DFT results

Rb₂NiZn₃F₁₀ (P1̄) | PBE+U | lattice constant a: 6.371 Å | lattice constant b: 6.839 Å | lattice constant c: 7.294 Å
Al₃AsSb₂ (I4̄m2) | PBEsol | transverse speed of sound in a polycrystal: 2.772 km/s | elastic Debye temperature: 305.9 K